Calculated properties

KLiMnCl6 (P312) | DFT-PBEsol | lowest optical phonon at the zone centre (negative if imaginary): 42.91 cm⁻¹
CuSiO3 (R-3) | PET-OMat-S (machine-learned potential) | volume: 9.2 Å³ per atom